{"compound": "CsSb3Te2", "space_group": "Cm", "method": "r2SCAN+rVV10", "computed least direct gap [eV]": 0.82}
{"compound": "Ge3Mo3O16Zn4", "space_group": "#26", "method": "HSE", "computed least direct gap [eV]": 3.10}
{"compound": "K2LiAlH3F3", "space_group": "R3m", "method": "r²SCAN", "computed least direct gap [eV]": 5.28}
{"compound": "FTl", "space_group": "#84", "method": "HSE", "computed least direct gap [eV]": 2.97}
{"compound": "InK2NbS4", "space_group": "#121", "method": "HSE", "computed least direct gap [eV]": 2.27}
{"compound": "B6CaHg2O12", "space_group": "#2", "method": "HSE", "computed least direct gap [eV]": 5.11, "computed band gap with spin-orbit coupling [eV]": 5.03, "density [g/cm³]": 4.43, "energy above competing phases [meV/atom]": 38}
{"compound": "CuRbTe", "space_group": "#63", "method": "r2SCAN+rVV10", "computed least direct gap [eV]": 1.70}
{"compound": "CsCuO", "space_group": "#63", "method": "HSE", "computed least direct gap [eV]": 2.45, "density [g/cm³]": 4.35, "energy above competing phases [meV/atom]": -59}